MgZnNi3O8 in No. 160; r2SCAN+U; shear modulus of elasticity: 58 GPa; E-modulus: 153 GPa
La2ZnSb4 in No. 115; the bands' velocities (r2SCAN, with PBEsol's spin-orbit correction); plasma frequency (r2SCAN, with any SOC correction): 4.25 eV
Zr4TaC4 in No. 87; linear response in PBEsol; λ: 0.54
Ta3SiN2 in P63/mmc, (10-13) surface; r²SCAN; surface energy γ: 1.37 J/m^2